Simulation summary

When a C atom (bonded to 3 H and Ga; one of 3 alike) of intact adsorbed GaMe3 on bare anatase TiO2(101) (coverage 0.86 per nm²) is calculated with r2SCAN ΔSCF on r2SCAN+rVV10 geometries (remark: not checked against measurements), the C 1s CLS (ref.: C bonded to 3 H and Ga in GaMe3 gas) is -1.24 eV, the initial-state contribution to the C 1s core-level shift relative to C bonded to 3 H and Ga in gaseous GaMe3 is 0.15 eV and the final-state part of the C 1s binding-energy shift vs. C bonded to 3 H and Ga in gas-phase TMGa is -1.39 eV. We ran RPBE on a single Mg adatom at an A step (with a square microfacet) of Ni(111) and found that its dNN(Ni) at the step foot is 2.57 angstrom, its Bader charge at the foot of the step is 1.30 e and its absolute value of the Hirshfeld magnetic moment at the step's foot is 0.06 μ_B. When an H atom (neighbours In at 1.89 Å (which has 5 O), In at 1.92 Å (5 O); nearest O at 2.37 and 2.51 Å) at an O vacancy with one H 3.6 Å away (charge 0; as H on metal; the missing O was bonded to 4 In; the metals nearest to the vacant site are In at 2.0 Å, In at 2.2 Å, In at 2.4 Å, In at 2.5 Å and In at 3.5 Å) in amorphous indium zinc oxide with an atomic In:Zn ratio of 5:1 is calculated with HSE06 on r2SCAN geometries (remark: a learned potential made the glass; it may ionize in a larger cell; this form is never the stable one in HSE06), the local s spin magnetization inside the PAW sphere is 0.004 electrons. When the etch step *TiI + *I → TiI2(g) (the Ti is an adatom, and takes I from the terrace) on Ti(0001) at a terrace loading of 3.4 I/nm² (periodic surface cell, 1.19 nm² in area) is calculated with RPBE//r2SCAN+rVV10 (remark: not checked against measurements; its electronic state is in doubt; r2SCAN+rVV10's magnetism here may be an artefact; the open-shell product is less sure), the ΔE_rxn including desorption of the products is 3.69 eV and the product desorption energy, starting from its lowest-energy adsorption mode found is 3.84 eV.